## tetragonal FeZr2
r²SCAN results
1D u_rms(Zr) at 0 K: 0.041 Å
1D u_rms(Fe) at 0 K: 0.047 Å